First-principles data

| crystal | symmetry | case | method | remark | surface energy [J/m2] |
|---|---|---|---|---|---|
| RuY<sub>2</sub>Ca(110) | P4/mmm | 9.6 Å film | PBEsol | - | 0.97 |
| InCuAg<sub>2</sub>S<sub>4</sub>(100) | I-4 | 5.6 Å film | r²SCAN | - | 0.43 |
| SrPdSb | P-6m2 | (11-20) surface, 6.8 Å film | PBEsol | - | 1.01 |
| Cu<sub>4</sub>Pd<sub>4</sub>Pt(100) | I4/mmm | 8.0 Å film | EAM (force field) | - | 1.82 |
| Zr2MoGe6 | C222 | (001) surface, 13.7 Å film | PBEsol | - | 1.61 |
| Nb<sub>3</sub>ZrN<sub>4</sub>(11-20) | P-6m2 | 4.5 Å film | HSE06 | doubtful: it includes the strain energy of another functional's geometry | 2.66 |
| VCaGe<sub>3</sub>(10-10) | P6<sub>3</sub>/mmc | 10.6 Å film | r²SCAN | - | 0.97 |
| Li6S2Se | I4/mmm | (101) surface, 4.0 Å film | r²SCAN | doubtful: it includes the strain energy of another functional's geometry | 0.49 |
| MgSc2Au2 | P4/mbm | (100) surface, 11.5 Å film | HSE06 | doubtful: it includes the strain energy of another functional's geometry | 1.50 |
| gallium antimonide(100) | I-4m2 | 8.2 Å film | PBEsol | - | 0.51 |
| Fe3Co2Ni3 | P4mm | (110) surface, 3.4 Å film | PBEsol | - | 2.69 |
| CuSrSb(11-20) | P6<sub>3</sub>/mmc | 6.7 Å film | optPBE-vdW | doubtful: it includes the strain energy of another functional's geometry | 0.87 |
| orthorhombic europium(III) fluoride(010) | - | 10.5 Å film | PBEsol | - | 0.52 |
| Nb2WRuO8 | Cmmm | (010) surface, 10.3 Å film | HSE06 | doubtful: it includes the strain energy of another functional's geometry | 1.10 |
| zinc diarsenide(001) | P4<sub>3</sub>2<sub>1</sub>2 | 19.3 Å film | PET-OMAD-S (machine-learned potential) | - | 0.41 |
| AlMg<sub>2</sub>NaSe<sub>4</sub>(100) | I-42m | 12.6 Å film | SOGGA | doubtful: it includes the strain energy of another functional's geometry | 0.60 |
| SnAgY(10-10) | P6<sub>3</sub>mc | 4.0 Å film | r²SCAN | - | 1.22 |
| SrBi2O6 | P63/mcm | (10-11) surface, 6.6 Å film | rev-vdW-DF2 | doubtful: it includes the strain energy of another functional's geometry | 1.14 |
| Zr<sub>5</sub>Te<sub>4</sub>(001) | I4/m | 5.7 Å film | LDA | doubtful: it includes the strain energy of another functional's geometry | 1.35 |
| PbCa(110) | P4/mmm | 10.1 Å film | r2SCAN+SOC | doubtful: it includes the strain energy of another functional's geometry | 0.48 |
| CoHfSi(001) | Pnma | 14.0 Å film | r²SCAN | - | 2.87 |
| HgCd<sub>4</sub>Te<sub>5</sub>(010) | Cm | 6.9 Å film | r²SCAN | - | 0.26 |
| Ni<sub>3</sub>PdB<sub>2</sub>(110) | Fmm2 | 7.5 Å film | PBEsol | doubtful: the cells may differ in a second way, such as a distortion that only some of them made, so their differences needn't come from the stated change | 2.18 |
| FeSi-type chromium monogermanide(001) | - | 7.1 Å film | PBEsol | doubtful | 1.74 |